First-principles data

formula & symmetry & system & method & remark & result \\
\hline
Cs$_3$RbAg$_2$Bi$_2$ & Pm, monoclinic & neutral vacant Bi site (site 2 of 2), calculated in a cell of 32 atoms & HSE12 & - & calculated largest gap near E$_F$ 0.672 eV; calculated energy of the lowest unoccupied state relative to the highest occupied state 0.557 eV; total spin moment per cell 1 Bohr magnetons; largest local spin magnetic moment μ$_{spin}$ 0.026 Bohr magnetons \\
HfNb$_2$N & P4/nmm, tetragonal & (100) surface, film thickness 8.1 Å & r2SCAN meta-GGA & - & γ$_{surf}$ 2.4 J m⁻² \\
Sr$_3$ZnTaNbO$_9$ & P3m1, trigonal & - & HSE06 hybrid DFT & - & density 6.372 g/cm^3; mean distance to the closest neighbouring atom 2.124 angstrom; lattice parameter a 5.672 angstrom; lattice parameter c 6.979 angstrom; mean Ta–neighbor distance (6 nearest neighbors) 1.978 angstrom; mean Nb–neighbor distance (6 nearest neighbors) 1.977 angstrom \\
FeCo$_2$Al$_3$ & P4/mmm, tetragonal & (101) surface, film thickness 5.4 Å & HSE06 hybrid DFT & - & net magnetic moment μ 0.8 μB per atom \\
Mg$_3$Ga$_2$Al & - & (010)-oriented slab, thickness ≈ 7 Å, indexed as {001} in the underlying tetragonal cell & r2SCAN-L & - & D(E) averaged from about 0.2 eV below to about 0.2 eV above E$_F$ 0.414 states/eV per atom \\
In$_5$Ga$_2$P$_3$As$_4$ & Cm, monoclinic & neutral vacant In site (site 2 of 5), calculated in a cell of 42 atoms & r2SCAN+D3(BJ)-ATM & doubtful: the moment doesn't fit the electron count, so bands are partly filled on this k-mesh & calculated energy of the lowest unoccupied state relative to the highest occupied state 0.000 eV \\
Sr$_2$CaMg$_3$ & - & (110)-oriented slab, about 9 Å thick, orientation given in the ordered crystal's axes, with sodium in place of the outermost calcium & HSE06 hybrid DFT & - & workfunction 2.8 eV \\
Ta$_5$NbIn$_2$ & I4/mmm, tetragonal & - & HSE06 hybrid DFT & - & calculated bandgap 0.0 eV \\